Computed values

crystal & system & theory & remark & Δ$_r$E for separately adsorbed species [eV] \\
\hline
the reaction Ni(tmeda)Cl2* + H* → Ni(tmeda)Cl* + HCl* on Al-terminated Ni2Al3(10-11) & tmeda: tetramethylethylenediamine & optB88-vdW//rev-vdW-DF2 & this method puts whole depositions too far uphill & 1.73 \\